DFT results

When Sc2CoAuC [P4/mmm] is calculated with HSE06 hybrid DFT, the calculated band gap is 0.00 eV.
We ran r2SCAN meta-GGA on Pd₈AlGe₂ [Immm] and found that its plasma frequency is 4.64 eV, its rms Fermi velocity is 6.50 ×10⁵ m/s, its resistivity times mean free path is 15.9 ×10⁻¹⁶ Ω m², its lowest plasma frequency is 4.25 eV, its highest plasma frequency is 5.20 eV and its resistivity times mean free path along best axis is 13.1 ×10⁻¹⁶ Ω m².